Computed values

Ag2CdSiS2Se2 (C2) by HSE06 -> distance from cadmium to the closest atom in its first coordination shell 2.593 angstrom, longest Cd–neighbour distance in the first coordination sphere 2.673 angstrom